Simulation summary

Ga3AlPAs3 (Pmm2), Zn replacing Al (ZnAl), site fraction 1/4 by LDA (remark: doubtful: it includes the strain energy of another functional's geometry) → substitutional energy 1.0 eV
Ag4InBi (F-43m), Sn replacing In (SnIn), site fraction 1/4 by mBEEF (remark: doubtful) → substitutional energy 0.0 eV
La4Ge2As (I-42d), Si replacing As (SiAs), site fraction 1/4 by HSE06 → substitutional energy 1.7 eV
In6GaPAs6 (Cm), Sn replacing As (SnAs) (site 2 of 6), site fraction 1/18 by LDA (remark: doubtful: it includes the strain energy of another functional's geometry) → substitutional energy 1.3 eV
Ag2HgSnS2Se2 (C2), Br replacing S (BrS), site fraction 1/8 by r2SCAN → substitutional energy 0.2 eV
WMoS3Se (P-3m1), I replacing Se (ISe), site fraction 1/6 by HSE06+D3(BJ) (remark: doubtful: it includes the strain energy of another functional's geometry) → substitutional energy 1.8 eV
NaNb3O8 (Ibam), W substituting for Nb (8-fold site), 1 in 6 by HSE06 (remark: doubtful: it includes the strain energy of another functional's geometry) → substitutional energy 3.1 eV
Hf2NbMo3 (R-3m), Zr replacing Hf (ZrHf), site fraction 1/8 by SevenNet-l3i5 (machine-learned potential) → substitutional energy 0.1 eV
AlB2-type YB2 (P6/mmm), O replacing B (OB), site fraction 1/16 by LDA (remark: doubtful: it includes the strain energy of another functional's geometry) → substitutional energy -2.6 eV
ilmenite-type NiTiO3, Rh replacing Ti (RhTi), site fraction 1/8 by r2SCAN+rVV10 (remark: not the ground state) → substitutional energy 7.7 eV
CuH6N2Br (C2/c), Pb substituting for Cu, 1 in 4 by r2SCAN+D3(BJ) → substitutional energy 0.6 eV
Zr4ZnGa (I422), Al replacing Ga (AlGa), site fraction 1/4 by r2SCAN → substitutional energy 0.4 eV
Be2Ge2P3As (C2), Ga replacing Be (GaBe), site fraction 1/8 by PBEsol → substitutional energy 0.8 eV
ordered Ag3Ga0.5Al0.5 (P4/mmm), Cd replacing Ag (CdAg) (next to 8 Ag and 4 Ga), site fraction 1/24 by MACE-MPA-0 (machine-learned potential) → substitutional energy 0.0 eV
Ag2Zn3Al2 (C2/m), Ga replacing Al (GaAl), site fraction 1/8 by PBEsol+D3(BJ) (remark: doubtful: it includes the strain energy of another functional's geometry) → substitutional energy 0.0 eV
LaY3Ga4 (P4/mmm), Pb substituting for Ga, 1 in 16 by LDA (remark: doubtful: it includes the strain energy of another functional's geometry) → substitutional energy 0.3 eV
Fe2AgS3 (Cmce), N replacing S (NS) (4-fold site), site fraction 1/12 by PBEsol (remark: doubtful: the cells may be in different spin or electronic states, so their differences needn't come from the stated change) → substitutional energy 1.3 eV
Pt3B (P2221), Al substituting for B, 1 in 8 by SevenNet-0 (machine-learned potential) → substitutional energy -1.0 eV
ZrRu2Sn (Fm-3m), Si substituting for Sn, 1 in 8 by r2SCAN+SOC → substitutional energy -0.3 eV
1T-TiS2 (P-3m1), Rh replacing Ti (RhTi), site fraction 1/9 by HSE06+D3(BJ) (remark: doubtful: it includes the strain energy of another functional's geometry) → substitutional energy 3.2 eV
TaFe2Al (P4/mmm), Pb substituting for Al, 1 in 8 by r2SCAN+SOC (remark: doubtful: it includes the strain energy of another functional's geometry) → substitutional energy 3.6 eV
InClBr2 (P1), I replacing Cl (ICl) (site 2 of 2), site fraction 1/8 by SCAN+rVV10 (remark: doubtful: it includes the strain energy of another functional's geometry) → substitutional energy 0.8 eV
Mg2RuIn (P63/mmc), Cd substituting for In, 1 in 8 by PBEsol → substitutional energy 0.6 eV
V2MoSi (P4_2/mmc), Hf replacing vanadium (Hf_V), site fraction 1/16 by PBEsol → substitutional energy 1.0 eV